Simulation summary

compound	case	functional	remark	TS energy relative to separated reactants [eV]	energy barrier with respect to the adsorbed state [eV]	inhibitor-induced shift in transition-state energy (inhibited minus uninhibited surface, each at its best site) [eV]
amorphous HfO2 with 6.7 OH per nm²	reaction O-H* + Hf(NO3)4 → O-Hf(NO3)3* + HNO3 at a full inhibitor layer of (dimethylamino)trimethylsilane (bound by SiMe3(NMe2) + H* → SiC3H9* + C2H7N; 2.5 per nm²), less one molecule per cell,, 1.19 nm² cell	ωB97M-V//r2SCAN+rVV10	not checked against measurements; from a constrained structure, not a true saddle; one patch of a glass that a learned potential made; the true top may be higher	-0.89	1.54	0.76